amorphous HfO2 surface with an OH density of 6.7 nm⁻², reaction O-H* + Hf(NMe2)4 → O-Hf(NMe2)3* + HNMe2 (Hf(NMe2)4 = tetrakis(dimethylamido)hafnium) at a full inhibitor layer of 1-hexyne (bound by BuCCH + OH* → C6H9* + H2O; 5.0 per nm²), less one molecule per cell,, 1.19 nm² cell | HSE06-D3(BJ)//r2SCAN+rVV10 (remark: not checked against measurements; a surface atom is drawn up, over an unknown barrier; one patch of a glass that a learned potential made) | reaction energy before product desorption, relative to the separated reactants: 0.00 eV